{"formula": "h-BN", "case": "vacancy–N complex (VB–NB), at the measured lattice, charge +1, spin 1, about C2v symmetry, nucleus: B with 3 N at 1.47 to 1.48 Å, 2.46 Å from the atom with the most spin", "xc": "HSE", "remark": "in a test radical the isotropic part was over 25% off the all-electron value", "isotropic ¹¹B hyperfine coupling constant [MHz]": -0.86, "axial part b of the boron-11 hyperfine tensor (where A∥ = a + 2b) [MHz]": 1.50}
{"formula": "clean (101) facet of anatase-phase TiO2", "case": "ordered monolayer of the thiol C11H25NS (R-SH → RS* + H*, R = 11-aminoundecyl, H* on a surface anion), molecular coverage 2.58 nm⁻², 1 per periodic cell", "xc": "rev-vdW-DF2", "remark": "this kind of calculation missed its lab check; such tilts were far too large; protons moved, so the layer isn't quite the equation's product", "inclination of the molecular tails to the surface normal [°]": 63}
{"formula": "a regular O atom near the interface of amorphous Al2O3 on amorphous In3GaZn2O8", "case": "2.0 Å into the amorphous Al2O3 from interface 1, total charge +1, reaction: O-H → H on another O, sought towards the channel's middle", "xc": "r²SCAN", "remark": "one path at one site in one model; not checked against measurements", "activation energy of the forward reaction [eV]": 1.10, "reverse activation energy [eV]": 1.43, "reaction energy ΔE_r (E_FS − E_IS) [eV]": -0.32}
{"formula": "non-crystalline Ga-Zn oxide of metal composition Ga:Zn = 2:1", "case": "O atom (bonded to 2 Ga and 2 Zn; 3.07 Å from the defect) at an O vacancy (charge 0; the missing O was bonded to 2 Ga and 1 Zn; nearest metals Zn at 1.3 Å, Ga at 1.6 Å, Ga at 2.8 Å, Ga at 3.2 Å and Ga at 3.5 Å)", "xc": "r²SCAN", "remark": "such values missed their lab check; a learned potential made the glass; includes a lasting rearrangement of the glass", "electric quadrupole coupling constant C_Q of the O-17 nucleus [MHz]": -3.89, "EFG asymmetry parameter η": 0.69}
{"formula": "tetragonal Al3Ru2", "sg": "I4/mmm", "case": "Zn on the Al site (ZnAl), lowest of the nonequivalent sites, elemental-reference or zero-vacancy-energy bounds for the rich limits, equilibrium with other compounds disregarded", "xc": "r²SCAN", "remark": "not checked against measurements", "dissolution energy of Zn from bulk Zn (Ru-rich) [eV]": 0.01, "dissolution energy of Zn from bulk Zn (Al-rich) [eV]": 1.28}
{"formula": "gaseous W(O)Et4", "case": "name: tetraethyloxotungsten", "xc": "binary-encounter-Bethe (BEB) theory on G0W0 levels//ωB97X-D3(BJ)", "remark": "not checked against measurements", "Maxwellian-averaged ionization rate coefficient at an electron temperature of 2 eV [m³/s]": 8.8e-16, "Maxwellian-averaged ionization rate coefficient at an electron temperature of 3 eV [m³/s]": 6.9e-15, "Maxwellian-averaged ionization rate coefficient at an electron temperature of 5 eV [m³/s]": 4.5e-14, "Maxwellian-averaged ionization rate coefficient at an electron temperature of 10 eV [m³/s]": 2.3e-13}
{"formula": "Si2Cl6 adsorbed on hydroxylated bixbyite In2O3(111), with 3.4 bridging OH per nm²", "case": "coverage 0.56 per nm², intact", "xc": "rev-vdW-DF2//r2SCAN+rVV10", "remark": "not checked against measurements; at best metastable, as a reacted form is lower in r2SCAN+rVV10; a bond of the surface opens", "adsorption energy, defined as E(adsorbate/surface) − E(surface) − E(free adsorbate) [eV]": -1.56}
{"formula": "unmodified rhodium (111)", "case": "ordered monolayer of the phosphonic acid C4H11O3P (R-PO(OH)2 → RPO3H* + ½ H2, R = butyl), molecular coverage 4.6 nm⁻², 2 per periodic cell", "xc": "BEEF-vdW on rev-vdW-DF2 geometries", "remark": "not checked against measurements", "monolayer formation energy per molecule from the uncoated substrate and the vapor (negative values favorable) [eV]": -1.20, "φ (uncoated substrate) [eV]": 5.36}
{"formula": "GaF3(01-12) at its fivefold site", "case": "reaction Ga(THF)* + 3 F* → Ga vacancy + GaF3(THF)(g) at a top Ga atom (originally bonded to 5 F), 2.01 nm² cell", "xc": "ωB97M-V//r2SCAN+rVV10", "remark": "not checked against measurements", "energy to desorb the etch product [eV]": 5.03}
{"formula": "GaN", "case": "Be–As complex (BeGa–AsN), charge-state-specific ground-state geometry", "xc": "HSE", "remark": "not checked against measurements", "P_min (q = -1, E_F at VBM), lowest principal value of the elastic dipole tensor P_ij (P > 0 for expansion) [eV]": 9.4, "middle eigenvalue of the elastic dipole tensor, charge state -1, E_F at the valence band maximum (positive for lattice expansion) [eV]": 11.9, "largest eigenvalue of the defect force-dipole tensor at charge -1, with the Fermi level at the valence band edge (positive when the defect expands the lattice) [eV]": 14.6}
{"formula": "Ti substituting for Ni at the NiAl(110)/Ta-terminated WC-type TaN(0001) coincidence interface", "case": "1 solute per 1.51 nm², 13:20 surface unit cell match, twist angle 16.1°, TaN strain 1.5% and -0.6%", "xc": "GGA-PBEsol", "remark": "the same calculation in r2SCAN missed its lab check; an idealized interface, with no sites tried inside the TaN; the conductor would break within itself first", "change in Griffith work of interfacial separation per solute atom (Rice-Wang, negative if embrittling), solute on the TaN fracture surface [eV]": 0.38}
{"formula": "tetragonal IrO2", "sg": "P4_2/mnm", "case": "Ar bound to the Ir vacancy, Ar at a site neighboring 6 O", "xc": "PBEsol on rescaled r2SCAN geometries", "remark": "not checked against measurements", "binding energy of interstitial argon to the vacancy excluding ZPE (positive for attraction) [eV]": 4.21, "trapping energy of interstitial argon at the vacancy (positive if trapping is favourable, including r2SCAN zero-point energy) [eV]": 4.22}
{"formula": "fluorinated α-Al2O3(0001), with 15.3 bridging F per nm²", "case": "band of the symmetric Al-F stretch of F bonded to two Al (mixed with the skeletal bend at Al bonded to three F and three O; one mode per cell), 1.4 nm² surface cell", "xc": "r2SCAN+rVV10", "remark": "such values missed their lab check in r2SCAN+rVV10; less sure, as it couples to atoms that were held", "wave number (harmonic) [cm⁻¹]": 744}
{"formula": "non-crystalline In-Zn oxide of metal composition In:Zn = 2:1", "case": "In atom (bonded to 4 O at 2.05 to 2.12 Å), quenched, defect-free, sample ID 8", "xc": "HSE06 on r2SCAN geometries", "remark": "such values missed their lab check, which had only other elements; a learned potential made the glass", "indium-115 quadrupolar coupling C_Q [MHz]": 240}
{"formula": "adlayer of N(CH3)2 on Al-terminated D023-ZrAl3(110)", "case": "supercell area of 1.47 nm²", "xc": "optB88-vdW//rev-vdW-DF2", "remark": "not checked against measurements", "E_f/adsorbate (mean) at 4.8 per nm², gas references CH4, NH3 and H2 [eV]": 0.79, "E_f/adsorbate (mean) at 5.4 per nm², gas references CH4, NH3 and H2 [eV]": 0.98, "E_f/adsorbate (mean) at 6.1 per nm², gas references CH4, NH3 and H2 [eV]": 1.27}
{"formula": "non-crystalline Ga-Zn oxide of metal composition Ga:Zn = 1:1", "case": "Ga atom (bonded to 4 O; 3.92 Å from the defect) at an O vacancy (charge 0; the missing O was bonded to 2 Ga and 1 Zn; nearest metals Ga at 1.4 Å, Zn at 1.8 Å, Ga at 2.0 Å, Zn at 3.1 Å and Zn at 3.2 Å)", "xc": "LAK on r2SCAN geometries", "remark": "such values missed their lab check; a learned potential made the glass", "⁷¹Ga C_Q [MHz]": -13.3}
{"formula": "In_3 cluster on uncovered β-Mo2N(001)", "case": "prior to any reaction with the substrate", "xc": "r2SCAN+rVV10", "remark": "this method missed its lab check; the slab's magnetism may be an artefact", "energy of the heaped or upright form relative to the flat-lying form [eV]": 0.86}
{"formula": "Cl/Co(0001) with 1.6 Cl atoms nm⁻² adsorbed on the originally clean surface", "case": "0.63 nm² supercell", "xc": "r2SCAN+rVV10", "number of broken back bonds per cell": 0}
{"formula": "zinc-blende SiGe", "sg": "F-43m", "case": "Fe on Si's site, an ordered alloy, charge -1, spin 5/2, about Td symmetry, nucleus: Si with 4 Ge at 2.39 to 2.40 Å, 7.85 Å from the atom with the most spin, mean of 12 alike", "xc": "HSE", "remark": "the ground state is unsure; the isotropic part lacks core polarization", "eigenvalue of A(²⁹Si) closest to zero [MHz]": -0.76, "median-magnitude eigenvalue of A(²⁹Si) [MHz]": -0.80, "²⁹Si HF tensor principal value A_ii (largest in magnitude) [MHz]": -1.46}
{"formula": "clean monoclinic ZrO2(-111) surface", "case": "O atom (bonded to O, and to O of the surface) of intact adsorbed O3, adsorbed at a surface density of 0.75 × 10¹⁴ per cm²", "xc": "r2SCAN ΔSCF on r2SCAN+rVV10 geometries", "remark": "not checked against measurements; less sure, as electrons probably drifted into a level that the hole pulls down", "chemical shift ΔE_b of the oxygen 1s binding energy relative to oxygen bonded to oxygen in O3 vapour [eV]": -1.82, "final-state relaxation contribution to the O 1s chemical shift referenced to O bonded to O in the free O3 molecule [eV]": -2.67}
{"formula": "W(110) (clean surface)", "case": "surface W atom (bonded to H and 10 W; level with the adsorbate-free surface's top heavy atom; one of 4 alike) beside the adsorbed product of the step SiH3* → SiH2* + H* (earlier: SiH4 dissociates at its bond to H), adsorbed at a surface density of 0.88 × 10¹⁴ per cm²", "xc": "r2SCAN+rVV10", "remark": "the product may have lower forms", "bond distance R(W–H) [Å]": 1.89, "shortest W–W bond length [Å]": 2.68, "d_max(W–W) [Å]": 3.17}
{"formula": "iron on the indium site with added hydrogen near the interface of a-HfO2 on a-In2O3", "case": "z = 3.0 Å into amorphous In2O3, with z = 0 at interface 1", "xc": "HISS", "remark": "one site in one model; includes a wider rearrangement of the stack; not checked against measurements", "reaction energy for defect passivation using H2 molecules as source or sink of atoms, Fermi level at the middle of the amorphous In2O3 band gap (exothermic negative) [eV]": -2.65}
{"formula": "gas-phase protolysis Pt(CH3)2CpI + HI → Pt(CH3)CpI2 + CH4", "xc": "ωB97X-D3(BJ)", "ΔS of reaction at 1 bar and 298 K [J/(mol K)]": -12.5, "reaction zero-point energy change ΔE_ZPE [kJ mol⁻¹]": 8.0}
{"formula": "rock salt Al0.75Sc0.25N with Zn on 4.17% of the cation sites and Hf on 4.17% of the cation sites", "case": "stress-free, one quasi-random Al32Sc12Hf2Zn2N48 cell", "xc": "r2SCAN+rVV10", "average Bader charge per Al atom [e]": 2.52, "average Bader charge per Sc atom [e]": 1.90, "average Bader charge per Zn atom [e]": 1.14, "average Bader charge per Hf atom [e]": 2.42, "average Bader charge per N atom [e]": -2.31}
{"formula": "intermediate in the aqueous oxidation of the Si-H bond of SiH(SiH3)F-H (a cluster model of silicon) by peracetic acid", "case": "3 further explicit waters, etchant at 1 mol/L, multistep oxidation; at this point: adduct", "xc": "B3LYP-D4/C-PCM", "Si(central)–H(leaving) bond length [Å]": 1.485, "length of the new Si-O bond [Å]": 1.960, "∠(new ligand–central atom–leaving group) [°]": 87}
{"formula": "cubic BN (F-43m) doped with Mg on 3.12% of the B sites (2.7×10²¹ cm⁻³)", "case": "neutral dopants on a regular lattice, r2SCAN cell of the dopant-free crystal, SOC off", "xc": "TASK on r2SCAN geometries", "remark": "not checked against measurements; its carriers are neither clearly free nor bound", "total spin moment per impurity [μB]": 0.85, "atom-resolved magnetic moment M(Mg) [μB]": 0.02, "magnetic moment on the ligands of Mg [μB]": 0.32}
{"formula": "tetragonal (P42/nmc) Hf0.25Zr0.75O2 with Si on 3.12% of the cation sites", "case": "stress-free, one quasi-random Zr24Hf7SiO64 cell", "xc": "r2SCAN+rVV10", "cell volume normalized per cation site [Å³]": 33.30}
{"formula": "Ru diffusion along the Rh(111)/Ti-terminated TiN(111) coincidence interface", "case": "coincidence-site match of 16:13 surface cells, θ = 13.9°, TiN strain -0.4%, -0.4%", "xc": "RPBE", "remark": "the same calculation in r2SCAN missed its lab check; an idealized interface; metastable, as the host can rebuild around the defect", "ΔE(Ru_Rh–V_Rh) vs. the lowest-energy Ru configuration there [eV]": 1.33}
{"formula": "amorphous Ga-Zn oxide (Ga:Zn = 1:5)", "case": "O atom (of those within 4 Å) whose 1s level changes most at an O vacancy (charge +2)", "xc": "r2SCAN with a full core hole", "remark": "such values missed their lab check; a learned potential made the glass; some sites include a lasting rearrangement of the glass", "mean O K-edge absorption onset over 29 sites (cross-section threshold 0.25 Mb, 1 eV broadening, calibrated to the measured ZnO peak) [eV]": 531.90, "minimum O K-edge absorption onset over 29 sites (cross-section threshold 0.25 Mb, 1 eV broadening, calibrated to the measured ZnO peak) [eV]": 530.92, "maximum O K-edge absorption onset over 29 sites (cross-section threshold 0.25 Mb, 1 eV broadening, calibrated to the measured ZnO peak) [eV]": 532.67, "1σ scatter of the O K-edge XAS onset over 29 sites [eV]": 0.43, "O K-edge XANES onset at 0.25 Mb (mean of the 5 sites with 1 Ga and 2 Zn nearest neighbours, broadened by 1 eV, energy scale aligned to the measured ZnO peak) [eV]": 531.64, "O K-edge XANES onset at 0.25 Mb (mean of the 12 sites with 1 Ga and 3 Zn nearest neighbours, broadened by 1 eV, energy scale aligned to the measured ZnO peak) [eV]": 532.08}
{"formula": "3-cation-layer free-standing (100) slab of α-PbO2-structured SnO2 (Pbcn)", "case": "indexed with a = 4.7 Å, b = 5.7 Å, c = 5.2 Å, no adsorbates", "xc": "r2SCAN+rVV10", "remark": "not checked against measurements", "specific surface energy (mean of both faces) [J/m²]": 2.12, "relative energy E_rel (bulk P42/mnm rutile = 0) [meV per cation]": 1361.9, "energy of the bulk counterpart above bulk rutile (P42/mnm) [meV per cation]": 41.3, "absolute value of the vacuum-level discontinuity across the film [eV]": 0.00}
{"formula": "an O vacancy with added H near the interface of HfO2 on Si(001)", "case": "2.7 Å into the amorphous HfO2 from interface 1, the upper (001) face of Si against HfO2", "xc": "r²SCAN", "remark": "one site in one model; a nearby site is lower; a lower state of another sort isn't counted; a lower structure may be missing; the passivant doesn't stay bonded at the defect; includes a wider rearrangement of the stack; its depth differs with its charge; not checked against measurements", "energy required to remove H as a free atom with E_F at the top of the Si valence band [eV]": 2.61}
{"formula": "reaction IrCl(CO)3* → Ir(CO)3* + Cl* on Si-terminated IrSi(011) (axes b < a < c) precovered with 10.2 H per nm²", "case": "supercell area of 1.57 nm²", "xc": "r2SCAN+rVV10//rev-vdW-DF2", "remark": "the same calculation in rev-vdW-DF2 missed its lab check on clean surfaces' barriers; the layer rearranges into a higher form than its reference, and a lower one may exist; any barrier to entering the layer is left out", "transition-state energy referenced to the vapor-phase reactant [eV]": -2.03}